According to EAM (force field), Ni8CuAu3 in P-6m2, hexagonal has an atomic volume of 13 Å³/atom. At the r²SCAN level, Sr2Co2In in Immm (no spin) shows an atomic volume of 23 Å³/atom.